DFT results

Co4La2Ba2O11 (Pmmm); PBEsol; density of states within about 0.4 eV of the Fermi energy: 0.686 states/eV per atom; DOS spin polarization near E_F: -62.16 %; maximum local spin moment: 1.843 μ_B
GaCu2LaGe (I4mm); r2SCAN+SOC; density of states within about 0.4 eV of the Fermi energy: 0.369 states/eV per atom
W4Ta (I4/m), neutral W vacancy, 25 atoms per supercell; HSE06; density of states within about 0.4 eV of the Fermi energy: 0.412 states/eV per atom
MgZr2Ti (P4/mmm); r2SCAN+D3(BJ); density of states within about 0.4 eV of the Fermi energy: 0.849 states/eV per atom
ZrHf3Se7Te (P3m1), Cl-on-Se substitution (site 5 of 7), 1/21 substitution; r2SCAN+D3(BJ); density of states within about 0.4 eV of the Fermi energy: 0.248 states/eV per atom
Al5Ag7Y (C2); v2-sregTM; density of states within about 0.4 eV of the Fermi energy: 0.294 states/eV per atom
NbFeSr2O6 (Fm-3m), Cd-on-Fe substitution, 1/4 substitution; PBEsol; density of states within about 0.4 eV of the Fermi energy: 0.181 states/eV per atom; DOS spin polarization near E_F: 27.82 %; total spin magnetic moment of the cell: 13.78 μ_B; maximum local spin moment: 3.522 μ_B
Al2Ti5CN2 (R-3m); HISS; density of states within about 0.4 eV of the Fermi energy: 0.330 states/eV per atom
AlNi9Ge2 (P4/mmm), neutral Al vacancy, 48 atoms per supercell; r2SCAN; density of states within about 0.4 eV of the Fermi energy: 0.635 states/eV per atom; DOS spin polarization near E_F: -38.99 %; total spin magnetic moment of the cell: 8.308 μ_B; maximum local spin moment: 0.491 μ_B
NiAs-type TiSe, Mo-on-Ti substitution, 1/18 substitution; r2SCAN+rVV10; density of states within about 0.4 eV of the Fermi energy: 0.660 states/eV per atom
CoTa2 (I4/mcm); HSE12; density of states within about 0.4 eV of the Fermi energy: 0.582 states/eV per atom
PtNiRh3Ir2 (P-1); PBEsol; density of states within about 0.4 eV of the Fermi energy: 1.341 states/eV per atom; excess enthalpy over a mechanical mixture of C2/m Ir2Rh3Pt2 and C2/m Ir2Rh3Ni2: 0.081 meV/atom